AM05 gives WNiIrCo in Ama2 (remark: doubtful: it includes the strain energy of another functional's geometry) a formation energy of -0.16 eV per atom.
r2SCAN+D4 predicts that KLiO in Cmce has a formation energy of -1.59 eV per atom.
WC predicts that Sr3Cu2Ge3 in #63 (remark: doubtful: it includes the strain energy of another functional's geometry) has a formation energy of -0.47 eV per atom.
GGA-PBEsol predicts that In7GaAl2P8Sb2 in #6 has a formation energy of -0.19 eV per atom.
GGA-PBEsol predicts that CaAu2Zn2Ga2 in #166 has a formation energy of -0.39 eV per atom.
PET-MAD-S 1.6 (machine-learned potential) predicts that CaYSn2 in P4/mmm has a formation energy of -0.74 eV per atom.
PET-OMat-S (machine-learned potential) gives Sr3IrC3P2N in Pm a formation energy of -0.40 eV per atom.
r2SCAN+rVV10 predicts that Au6CuSn12 in #148 has a formation energy of -0.04 eV per atom.
HSE predicts that TiWO3 in #12 (remark: doubtful: it includes the strain energy of another functional's geometry) has a formation energy of -2.14 eV per atom.
r2SCAN+SOC gives Nb5Ru3 in #123 (remark: doubtful: it includes the strain energy of another functional's geometry) a formation energy of -0.21 eV per atom.
LDA predicts that a sheet of ReSTe in P-1 (1 layer) (remark: doubtful: it includes the strain energy of another functional's geometry) has a formation energy of -0.38 eV per atom.
r²SCAN predicts that Zr2Ir2NiCuAl2 in P-4m2 has a formation energy of -0.75 eV per atom.